First-principles data

Within HISS, a substitutional Ti impurity at the Y site in bixbyite Y2O3 (Y site with 6 O ligands, mean bond length 2.28 Å, net spin moment 0 μB when the charge is +1 and 1 μB when it is 0) (remark: such values missed their lab check) is found to have a relaxation energy (charge +1, from the geometry of charge 0) of 1.37 eV, a Huang Rhys factor (charge +1, from the geometry of charge 0) of 22, an effective phonon energy (charge +1, along the +1/0 configuration coordinate) of 61 meV, a relaxation energy (charge 0, from the geometry of charge +1) of 1.38 eV, a Huang Rhys factor (charge 0, from the geometry of charge +1) of 23 and an effective phonon energy (charge 0, along the +1/0 configuration coordinate) of 56 meV.

A substitutional Au impurity at the Zn site in ZnSe (total spin moment of 2 μB in the +1 charge state and 1 μB in the 0 charge state) was studied in HSE06 (remark: from an extrapolated curve; such values missed their lab check), where its relaxation energy (charge +1, from the geometry of charge 0) equals 0.19 eV and its Huang Rhys factor (charge +1, from the geometry of charge 0) equals 20.

Within HSE06, a substitutional Mg impurity at the Si site paired with a Si-on-C antisite in 4H-SiC (quasi-cubic (k) C and Si sites, total magnetic moment 2 μ_B for q = +2 and 1 μ_B for q = +1, metastable configuration for q = +1) (remark: one charge is never the lowest (negative U); it has rearranged away from the named sites; such values missed their lab check) is found to have a relaxation energy (charge +2, from the geometry of charge +1) of 0.37 eV, a Huang Rhys factor (charge +2, from the geometry of charge +1) of 6.8, an effective phonon energy (charge +2, along the +2/+1 configuration coordinate) of 46 meV, a relaxation energy (charge +1, from the geometry of charge +2) of 0.34 eV, a Huang Rhys factor (charge +1, from the geometry of charge +2) of 6.3 and an effective phonon energy (charge +1, along the +2/+1 configuration coordinate) of 46 meV.

Within HISS, a substitutional Si impurity at the Al site paired with a vacant N site in AlN (total spin moment of 0 μB in the -2 charge state and 1 μB in the -3 charge state) (remark: one charge is never the lowest (negative U); such values missed their lab check) is found to have a relaxation energy (charge -2, from the geometry of charge -3) of 1.13 eV and a relaxation energy (charge -3, from the geometry of charge -2) of 1.33 eV.